Computed values

Formula	System	Theory	Remark	Result
rutile GeO2 (P42/mnm) with Cl on 2.08% of the O sites (1.5×10²¹ cm⁻³)	periodic array of neutral dopants, at the undoped r2SCAN lattice, no spin-orbit coupling	LAK on r²SCAN geometries	not checked against measurements	free electrons per dopant 1
near-interface Ga dangling bond (three N neighbours) with an extra F, Si3N4 on polar-face GaN	0.6 Å into the GaN from interface 1, the Ga face, (0001), of GaN against Si3N4	r²SCAN	one site in one model; the site was built around H, so may be tight; a lower structure may be missing; not checked against measurements	ΔE(passivation) with F2 molecules as the source or sink of atoms, for ε_F at midgap in GaN (negative values exothermic) -4.25 eV; passivation energy ΔE_pass with HF as precursor and 1/2 H2 as by-product (negative = exothermic), E_F at midgap of GaN -1.43 eV
β-Si3N4(0001) terminated with 6.0 OH and 6.0 NH per nm², at an adsorbed HCl coverage of 5.3 per nm²	1.50 nm² cell	r²SCAN+rVV10	a rebuilt layer, which a real surface needn't reach; from a provisional projection; the starting surface has a lower form	mean H-N ICOHP for added H bonded to 1 N -8.50 eV; ICOBI bond index of the H–N bonds, averaged over added H with N coordination number 1 0.79
HCO adsorbed on Ru(0001) with an O precoverage of 5.9 nm⁻²	1.02 nm² cell	r²SCAN+rVV10//rev-vdW-DF2	the same calculation in rev-vdW-DF2 missed its lab check on clean surfaces; an adsorbed state may be short-lived	adsorption energy difference from the bare surface (positive if weaker) 0.06 eV